{"compound": "SeSi5Zr4", "space_group": "Cmcm, #63", "method": "r2SCAN", "charge-current spin polarization Pj (majority spin positive) [%]": 0.00}
{"compound": "Ca46Na3P47Sr24", "space_group": "P31m, #157", "method": "LAK", "volume [Å3/atom]": 28.9}
{"compound": "AlInN4SnZn", "space_group": "Pc, #7", "method": "r²SCAN+rVV10", "G [GPa]": 78, "elastic modulus (E) [GPa]": 203}
{"compound": "C2SnTi3 MAX phase", "method": "r2SCAN", "G [GPa]": 123, "elastic modulus (E) [GPa]": 297, "experiment": "Young's modulus = 245 GPa (312 MAX phase, 298 K, mean over grain orientations, nanoindentation)"}
{"compound": "NbP", "space_group": "P63/mmc", "system": "(11-24) surface", "method": "r2SCAN", "vacuum work function [eV]": 4.40}
{"compound": "CaBi2Ta2O9", "space_group": "Cmc21", "method": "r2SCAN", "D_calc [g cm⁻³]": 8.55, "decomposition energy ΔEd (compound minus competing phases) [meV/atom]": -25, "crystal binding energy relative to isolated atoms [eV atom⁻¹]": 6.04}
{"compound": "Al10Li8MgO20", "space_group": "P-1, #2", "system": "ion: Cu, by: interstitial, directions: 1", "method": "a search for hops corrected in HSE06 (with a learned potential, which alone relaxed some or all structures)", "remark": "here with no correction for the supercell's size", "copper interstitial migration energy along the most favorable pathway (HSE06) [eV]": 2.84}
{"compound": "BeN2Ti", "space_group": "P3m1, #156", "method": "r²SCANh", "magnetization M [μB per atom]": 0.00}
{"compound": "O4Sc2Zr", "space_group": "Cmcm, #63", "system": "(130) surface plane", "method": "r2SCAN", "surface energy per unit area [J m-2]": 1.22}
{"compound": "B2 GaRh", "space_group": "Pm-3m, #221", "system": "(211) surface plane", "method": "r2SCAN", "vacuum work function [eV]": 4.70}
{"compound": "pyrochlore Lu2O7V2", "system": "element: O", "method": "r²SCAN+U", "energy to create one oxygen vacancy on a crystal facet [eV]": 2.14}
{"compound": "CuO3ScZn", "space_group": "R3m, #160", "method": "HSE06", "magnetization M [μB per atom]": 0.00}
{"compound": "AlNi2Si", "space_group": "P6_3/mmc, #194", "system": "(20-23) surface plane, without spin polarization", "method": "r2SCAN", "surface energy per unit area [J m-2]": 2.07}
{"compound": "W2Ni15AlSb2", "space_group": "R-3m", "method": "r2SCAN", "D_calc [g cm⁻³]": 10.63, "decomposition energy ΔEd (compound minus competing phases) [meV/atom]": 81, "crystal binding energy relative to isolated atoms [eV atom⁻¹]": 4.81, "Fermi-level density of states [per eV per atom]": 0.63}
{"compound": "N3UY2", "space_group": "Immm, #71", "system": "dilute Cu impurity", "method": "r2SCAN", "enthalpy of solution of Cu [eV]": 2.46, "solution energy of Cu at the solubility limit [eV]": 2.46, "change in crystal volume on incorporating a single copper impurity [Å3]": -1.8, "enthalpy of solution at saturation relative to that from the pure element [eV]": 0.00}
{"compound": "CdMg2Te3", "space_group": "Cc, #9", "system": "(010) surface plane", "method": "r2SCAN", "valence band maximum below the vacuum level [eV]": 5.99}
{"compound": "O12SW3", "space_group": "P2_1/c, #14", "method": "HSE06+D3", "formation energy per atom [eV atom⁻¹]": -1.81}
{"compound": "AlBa2O6Pa", "space_group": "Fm-3m, #225", "method": "r2SCAN", "D_calc [g cm⁻³]": 7.37, "decomposition energy ΔEd (compound minus competing phases) [meV/atom]": 12, "crystal binding energy relative to isolated atoms [eV atom⁻¹]": 6.59}
{"compound": "GaGeNi", "space_group": "Cmce, #64", "method": "r2SCAN", "bulk modulus B0 [GPa]": 132}
{"compound": "CdSSe", "space_group": "P2_13, #198", "method": "DD-r²SCANH with spin-orbit coupling", "DD-r2SCANH minimum direct gap minus fundamental gap [eV]": 0.24}
{"compound": "Al13AsP10Se3", "space_group": "P3", "system": "Si on P's site", "method": "the study of a defect (r²SCAN+rVV10, against HSE06's band edges, with one trapped carrier's self-interaction removed)", "formation energy of the defect with the Fermi level at mid-gap, under growth conditions that favour it [eV]": 0.71}
{"compound": "Hg5Ir3Te6", "space_group": "Cmcm, #63", "method": "r2SCAN", "D_calc [g cm⁻³]": 10.14, "decomposition energy ΔEd (compound minus competing phases) [meV/atom]": 70, "crystal binding energy relative to isolated atoms [eV atom⁻¹]": 2.82, "Fermi-level density of states [per eV per atom]": 0.32}
{"compound": "Ni2Se3Sn", "space_group": "P2_1, #4", "method": "r2SCAN", "magnetization M [μB per atom]": 0.00}
{"compound": "C27Ta26Th", "space_group": "Fm-3m, #225", "method": "r2SCAN", "volume [Å3/atom]": 11.4}